With PBEsol, we obtain for diffusion of Hf along the coincidence interface between Ir(111) and Ti-terminated TiN(111) (matched at 16:13 surface cells, rotated by 13.9°, TiN strained by 0.8% and 0.8%) (remark: the same calculation in r2SCAN missed its lab check; an idealized interface; metastable, as the host can rebuild around the defect) an energy of the pair of substitutional Hf and a vacancy on Ir sites above the most stable state of Hf there of 1.21 eV.